Simulation summary

DFT-r2SCAN run on Cl₆Cs₂NaSb double perovskite finished: calculated band gap E_g = 3.39 eV
GW (G0W0@LDA) run on zinc-blende GaP (F4̄3m) finished: calculated band gap E_g = 2.23 eV; vs experiment: band gap = 2.35 eV (sphalerite, 298 K)
DFT-r2SCAN run on antiperovskite CMgNi₃, (001) in-plane biaxial strain of -3% finished: calculated band gap E_g = 0.00 eV; vs experiment: unstrained CMgNi3 (perovskite, Pm-3m): band gap = 0 eV (a metal, no gap)
MS2 run on B₆La (Pm3̄m) finished: calculated band gap E_g = 0.00 eV